Computed values

We ran r²SCAN on (100) cleavage through a layer of substitutional B on N sites in TiN (Fm-3m, no. 225) (2.79 B per nm² or 1 per 4 primitive cells of the plane, neutral cell, cut between atomic planes 2.12 Å apart, with Ti and N outermost on both sides, with B on the relaxed surface after cleaving) and found that its E_vac − EF (of the face with B) is 3.43 eV. We ran r2SCAN+rVV10 on rescaled PBEsol geometries on the (7 -1 1)-oriented surface of Co (Fm-3m, no. 225) (unreconstructed, vicinal to (100)) (remark: not checked against measurements) and found that its E_vac − EF is 4.42 eV. We ran r²SCAN on the (1 0 0) facet of CuAl2 (I4/mcm, no. 140) (C16 structure, 18.0 Å slab, relaxed in the 1×1 cell, a cut that shares one atomic plane's atoms between the two sides, with Al outermost on both sides) and found that its E_vac − EF (the lower of its 2 distinct values) is 4.07 eV and its E_vac − EF (the higher of its 2 distinct values) is 4.30 eV.